DFT results

Within PBEsol, at 300 K with vibrations, AcB₂C₂ (#127) is found to have a volume at 300 K with vibrations by PBEsol of 12.29 Å³ per atom.
Ti2CN (R-3m) was studied in r2SCAN, where its phonon-limited resistivity at 300 K along the best direction in r2SCAN equals 12.73 μΩ cm, its ratio of the highest to the lowest resistivity by direction in r2SCAN equals 1.06, its phonon-limited resistivity at 77 K by Ziman's formula in r2SCAN equals 0.59 μΩ cm, its rise of the phonon-limited resistivity with temperature at 300 K equals 0.50 % per K, its Drude lifetime of the electrons at 300 K in r2SCAN equals 9.4 fs and its plasma energy in r2SCAN equals 6.33 eV.
Within r2SCAN+rVV10, LiAcCl₄ (#88) is found to have a net magnetic moment of 0.00 μB per atom.
CsGaO₂ (#46) was studied in r2SCAN, where its calculated band gap equals 3.88 eV.